Simulation summary

Formula; Symmetry; System; Theory; Remark; Result; expt.
BBa₃FO₄; I4/mcm; (112) face; r2SCAN meta-GGA; -; surface energy γ 0.5 J/m2; -
Ba₂MoO₅; Pna2₁; -; DD-RSH-CAM with spin-orbit coupling; -; calculated band gap 5.4 eV; -
GaLiPd; P3̄m1; (112̄0) face; r2SCAN meta-GGA; -; surface energy γ 1.1 J/m2; -
In2GeTe; I-42d; -; r2SCAN+rVV10; -; "crystallographic density D_x 5.54 g/cc; formation energy with respect to competing phases 6 meV/atom; E_coh per atom 3.18 eV per atom"; -
C₇N; R3m; (0001) face; r2SCAN meta-GGA; -; surface energy γ 0.1 J/m2; -
GaHf₂O₈Ta; I4̄2m; (001) face; DFT (PBEsol); -; surface energy γ 1.1 J/m2; -
Al₃Ga₃O₈; R3m; -; r2SCAN meta-GGA; -; magnetization M 0.0 μ_B/atom; -
Cu₂Te₄TiZn; P4̄2m; -; HSE06 hybrid DFT; -; heat of formation -0.6 eV per atom; -
K6O; P-3m1; -; r2SCAN meta-GGA; -; "hyperbolic bandwidth 0.00 eV; C*_ab 48; CIELAB lightness 88; CIE a* -4; color coordinate b* 48; minimum plasma frequency over polarization directions 1.80 eV"; -
HfN₃ScZr; I4mm; -; r2SCAN meta-GGA; -; mean atomic volume 12 Å^3/atom; -
OsSb₂Ta₈W; P4mm; -; r2SCAN+rVV10; -; K_0 114 GPa; -
Cs4Hg3Cd3Te6S2; C2; -; HSE06 hybrid DFT; -; "calculated direct band gap 2.13 eV; calculated fundamental gap including spin–orbit effects 1.90 eV"; -
Ga₃MnNi₄; R3̄m; (112̄0) face; r2SCAN meta-GGA; -; work function Φ 4.8 eV; -
Sc2Rh4InAl; P4/mmm; -; DFT (PBEsol); -; "shear modulus 86 GPa; Young modulus 222 GPa"; -
AlLiO₂; Ia3̄d; -; r2SCAN meta-GGA; -; calculated band gap 4.9 eV; -
BiKTe₂; R3̄m; (101̄1) face; r2SCAN+rVV10; -; surface energy γ 0.4 J/m2; -
F₂V; Pbcn; -; HSE06 hybrid DFT; -; calculated band gap 3.8 eV; -
Ge₄Hf₃Ni₄Ti; Pm; -; r2SCAN meta-GGA; -; "shear modulus 94 GPa; Young modulus 238 GPa"; -
Ir₃La₆O; Cmc2₁; -; r2SCAN meta-GGA; -; magnetization M 0.0 μ_B/atom; -
Cs₄MgTe₈Zn₅; I222; gap: own, wavelength: 248, period: 100, width: 30, height: 150; r2SCAN with the gap of VASP's r2SCAN, with independent particles; -; "film n at 248 nm 2.51; extinction coefficient k of the film at 248 nm 1.72"; -
BaCu₂O₁₀PtSr₂Y₂; Cm; -; Boltzmann equation in r2SCAN+U; without scattering by spins; "lattice thermal conductivity anisotropy κ_max/κ_min at 300 K (r2SCAN+U, BTE) 1.49; lattice thermal conductivity along the least conductive direction at 300 K (BTE, r2SCAN+U) 1.74 W/(m·K); κ_l,avg at T = 300 K from r²SCAN+U 2.29 W/(m·K)"; -
Mo₂NaO₄Rb; P6₃/mmc; -; r2SCAN+U; -; "highest magnetic moment on any atom 1.78 Bohr magnetons; volume magnetization μ_0M 0.00 T; E(lowest non-FM order) − E(FM) -64 meV per magnetic atom"; -
TiAl3; I4/mmm; -; r2SCAN meta-GGA; -; "crystallographic density D_x 3.44 g/cc; formation energy with respect to competing phases -68 meV/atom; E_coh per atom 4.31 eV per atom; N(E_F) 0.31 per eV per atom"; TiAl3 (D0_22, I4/mmm): density = 3.45 g/cm³
half-Heusler AsMnNi; -; (110) face; r2SCAN meta-GGA; -; work function Φ 4.4 eV; -